When an Al vacancy (V_Al) in Al5As3S3 (#25) (position 1a, x/a = 0, y/b = 0, z/c = 0) is calculated with HSE06 (remark: further charges may be stable), the E(+/−) - E_VBM is 0.90 eV, the E_CBM - E(+/−) is 1.41 eV, the E(−/2−) - E_VBM is 1.07 eV, the E_CBM - E(−/2−) is 1.23 eV, the E(2−/3−) - E_VBM is 1.74 eV and the E_CBM - E(2−/3−) is 0.57 eV.